{"formula": "Mg2Sc2SbN5", "sg": "P-1, triclinic", "xc": "r2SCAN+rVV10", "energy of formation [eV per atom]": -1.22}
{"formula": "LuNb3O6", "sg": "P6322, hexagonal", "xc": "r2SCAN", "energy of formation [eV per atom]": -2.97}